compound, symmetry, case, method, root-mean-square displacement of O along one axis at 298 K by r2SCAN [Å]
calcite-type InBO3, R-3c, element: O, "r2SCAN, harmonic", 0.078